Calculated properties

HSE predicts that the Os_Hf defect in m-HfO₂ (total spin moment of 1 μB in the -3 charge state and 0 μB in the -4 charge state, with a metastable structure in the -3 charge state) (remark: one charge is never the lowest (negative U); the host also self-traps holes; such energies were too low in their lab check) has a vertical emission energy for radiative capture of a hole by the defect in charge state -4 of 3.37 eV and a vertical optical transition energy for hole ionization at q = -3 of 5.25 eV.

DD-r2SCAN gives the Mg_Ga defect in beta-Ga₂O₃ in C2/m (Ga sublattice position coordinated by 6 O atoms, mean separation 2.00 Å, total spin magnetization 1 μB (charge state 0), 0 μB (charge state -1)) (remark: the host also self-traps holes; this level is far from its measurements; such values missed their lab check) a vertical emission energy for radiative capture of a hole by the defect in charge state -1 of 0.40 eV and a vertical optical transition energy for hole ionization at q = 0 of 3.07 eV.

HISS predicts that the Pt_Si defect in β-Si₃N₄ (spin-polarized, total moment 1 μB at charge state -3 and 0 μB at charge state -4) (remark: an unsure charge correction; such values missed their lab check) has a vertical optical emission energy, conduction band to defect, charge -3 before capture of 0.42 eV, a vertical photoionisation energy for electron release from charge state -4 of 2.91 eV, a vertical emission energy for radiative capture of a hole by the defect in charge state -4 of 3.71 eV and a vertical optical transition energy for hole ionization at q = -3 of 6.20 eV.

r²SCAN predicts that interstitial H in HfSiO4 in I41/amd (net spin 1 μB at charge 0 and 0 μB at charge -1) (remark: one charge is never the lowest (negative U); such energies were too low in their lab check) has a vertical optical emission energy, conduction band to defect, charge 0 before capture of 0.97 eV, a vertical photoionisation energy for electron release from charge state -1 of 5.17 eV, a vertical emission energy for radiative capture of a hole by the defect in charge state -1 of 0.82 eV and a vertical optical transition energy for hole ionization at q = 0 of 5.02 eV.

DD-r2SCAN predicts that the Cuᵢ defect in c-Si (spin-polarized, total moment 0 μB at charge state +1 and 1 μB at charge state 0) (remark: such values missed their lab check) has a vertical optical emission energy, conduction band to defect, charge +1 before capture of 0.18 eV, a vertical photoionisation energy for electron release from charge state 0 of 0.20 eV, a vertical emission energy for radiative capture of a hole by the defect in charge state 0 of 0.95 eV and a vertical optical transition energy for hole ionization at q = +1 of 0.97 eV.

DD-r2SCAN predicts that Li on Zr's site in monoclinic ZrO2 in P21/c (net spin 1 μB at charge 0 and 0 μB at charge -1) (remark: the host also self-traps holes; such values missed their lab check) has a vertical emission energy for radiative capture of a hole by the defect in charge state -1 of 0.44 eV and a vertical optical transition energy for hole ionization at q = 0 of 3.56 eV.

HISS gives Hᵢ-Hf_Si in α-quartz SiO₂ in P3₂21 (total spin moment of 1 μB in the 0 charge state and 0 μB in the -1 charge state, with a metastable structure in the -1 charge state) (remark: one charge is never the lowest (negative U); such values missed their lab check) a vertical optical emission energy, conduction band to defect, charge 0 before capture of 1.61 eV, a vertical photoionisation energy for electron release from charge state -1 of 5.92 eV, a vertical emission energy for radiative capture of a hole by the defect in charge state -1 of 3.06 eV and a vertical optical transition energy for hole ionization at q = 0 of 7.36 eV.

HISS gives Si on N's site in wurtzite GaN in P63mc (net spin 2 μB at charge +1 and 1 μB at charge 0) (remark: one charge is never the lowest (negative U); the same atoms are lower as another defect; such values missed their lab check) a vertical optical emission energy, conduction band to defect, charge +1 before capture of 1.91 eV, a vertical photoionisation energy for electron release from charge state 0 of 3.11 eV, a vertical emission energy for radiative capture of a hole by the defect in charge state 0 of 0.95 eV and a vertical optical transition energy for hole ionization at q = +1 of 2.15 eV.

DD-r2SCAN gives the Ni_Si defect in 4H-SiC (Si(h) site, total magnetization 3 μ_B (q = -1) and 2 μ_B (q = -2)) (remark: such values missed their lab check) a vertical optical emission energy, conduction band to defect, charge -1 before capture of 0.78 eV, a vertical photoionisation energy for electron release from charge state -2 of 1.39 eV, a vertical emission energy for radiative capture of a hole by the defect in charge state -2 of 2.11 eV and a vertical optical transition energy for hole ionization at q = -1 of 2.73 eV.

DD-r2SCAN predicts that Sn on In's site next to a vacancy of O in InGaZnO4 in P2/m (with its cations ordered, on the In site with 6 O neighbours at a mean 2.19 Å and the O site with 3 In + 1 Zn neighbours at a mean 2.12 Å, net spin 1 μB at charge +2 and 0 μB at charge +1) (remark: one charge is never the lowest (negative U); the pair isn't bound at some charges; such values missed their lab check) has a vertical optical emission energy, conduction band to defect, charge +2 before capture of 0.52 eV, a vertical photoionisation energy for electron release from charge state +1 of 2.61 eV, a vertical emission energy for radiative capture of a hole by the defect in charge state +1 of 1.48 eV and a vertical optical transition energy for hole ionization at q = +2 of 3.57 eV.